First-principles data

Formula  Space group  System  Method  Calculated smallest direct gap [eV]
Sr2ScVO6  I4/m  (100) surface, 5.5 Å film  DFT-PBEsol  2.066
triclinic Br2NbS2  P-1  2D sheet, thickness of 2 layers  HSE06@PBE  2.478